{"formula": "(100)-oriented orthorhombic Ag3Sn surface", "case": "4.8 Å thin film", "xc": "GGA-PBEsol", "work function Φ [eV]": 4.5}
{"formula": "SnPb3SeS3", "sg": "Pm-3m", "xc": "LDA", "remark": "doubtful: the cell and its end members may not have kept one structure", "Pb4SeS3–Sn4SeS3 mixing energy (Pm-3m endmembers as reference) [meV atom⁻¹]": 6.919}
{"formula": "TiMoTe4", "sg": "C2/m", "case": "two-dimensional crystal, 2L", "xc": "LDA", "electronic DOS in a window of about ±0.2 eV centered on the Fermi energy [states/eV per atom]": 0.725}
{"formula": "ScAlSb2", "sg": "R3m", "case": "(11-20) surface, 6.7 Å film", "xc": "GGA-PBE", "remark": "doubtful: the cell's symmetry or starting geometry may have kept it from a lower structure", "specific surface energy [J m⁻²]": 0.6}
{"formula": "HfZrCN", "sg": "R3m", "case": "(11-20) surface, 4.9 Å film", "xc": "GGA-PBE", "electronic DOS in a window of about ±0.2 eV centered on the Fermi energy [states/eV per atom]": 0.417}
{"formula": "6R-CaSi2", "sg": "R-3m", "xc": "GGA-PBEsol", "electronic DOS in a window of about ±0.4 eV centered on the Fermi energy [states/eV per atom]": 0.193}
{"formula": "WMoIrCoCu4", "sg": "Amm2", "xc": "GGA-PBEsol", "cell volume per atom [A^3/atom]": 13}
{"formula": "HfGeO4", "sg": "Cmmm", "xc": "HSE06@PBE", "calculated largest energy gap near the Fermi level [eV]": 3.188, "calculated energy separation between the highest filled and lowest empty states [eV]": 3.188}